{"formula": "monoclinic indium gallium zinc oxide", "sg": "P2/m", "case": "lithium on the zinc site complexed with tungsten on the indium site (Li(Zn)–W(In)), Ga and Zn ordered in rows, charge 0, spin 1, on the In site with 6 O at a mean 2.19 Å, about C1 symmetry, nucleus: In with 6 O at 2.14 to 2.24 Å, 3.35 Å from the atom with the most spin", "xc": "PBEsol on HSE06 geometries", "remark": "sensitive to the k-mesh", "indium-115 quadrupole coupling constant eQV_zz/h [MHz]": 150, "spin density integrated over the atom's Voronoi cell [electrons]": 0.027}
{"formula": "bixbyite In2O3", "sg": "Ia-3", "case": "W on In's site next to a vacancy of In, charge +1, spin 1/2, on the In site with 6 O at a mean 2.18 Å and the In site with 6 O at a mean 2.19 Å, about C1 symmetry, nucleus: In with 6 O at 2.13 to 2.22 Å, 4.15 Å from the atom with the most spin", "xc": "DD-PBE0 on HSE06 geometries", "remark": "this charge is never the stable one", "indium-115 quadrupole coupling constant eQV_zz/h [MHz]": 166, "spin density integrated over the atom's Voronoi cell [electrons]": 0.000}